Computed values

Sr2AgSn3 (space group Cm)
functional: DFT-HSE06
theoretical VBM–CBM gap: 0.00 eV